Calculated properties

With LDA, we obtain for Ta2WVP4 [P3m1] a D(E) averaged from about 0.4 eV below to about 0.4 eV above E_F of 0.305 states/eV per atom. With PBEsol, we obtain for a neutral native nitrogen interstitial in NW [No. 194] (32-atom cell) a D(E) averaged from about 0.4 eV below to about 0.4 eV above E_F of 0.337 states/eV per atom. Calculations on iron at the cobalt position in AlCoCu [No. 216] (1 in 8) with PBEsol (remark: doubtful) yield a D(E) averaged from about 0.4 eV below to about 0.4 eV above E_F of 1.059 states/eV per atom, an electron spin polarization in an energy window around E_F of 1.76 %, a total magnetization of the cell of 1.174 μB and a largest local spin magnetic moment μ_spin of 2.427 μB. Calculations on the neutral tantalum vacancy in N5Nb2Ta2Ti [No. 139] (50-atom cell) with r2SCAN yield a D(E) averaged from about 0.4 eV below to about 0.4 eV above E_F of 0.370 states/eV per atom.